Simulation summary

We ran DFT (r2SCAN) on an O vacancy with added N near the interface of nitrided SiO2 on the polar faces of 4H-SiC (0.9 Å into nitrided a-SiO<sub>2</sub> from interface 1 (Si-face 4H-SiC(0001)/SiO<sub>2</sub>)) (remark: one site in one model; not checked against measurements) and found that its passivation reaction energy E<sub>r</sub> w.r.t. N<sub>2</sub> molecules, with the Fermi energy at the centre of the 4H-SiC band gap (negative values exothermic) is -0.77 eV and its passivation ΔE (exothermic negative) for reaction with NH<sub>3</sub> giving off 3/2 H<sub>2</sub>, Fermi level at gap center of 4H-SiC is 0.22 eV.